1. LiCo3Ni4H2 [P-3m1]: DFT-r2SCAN (remark: the magnetic order is undecided) net magnetic moment μ 0.7 Bohr magnetons per atom
2. BaCo2SnN2 [P-1]: DFT-r2SCAN (remark: the magnetic order is undecided) net magnetic moment μ 0.5 Bohr magnetons per atom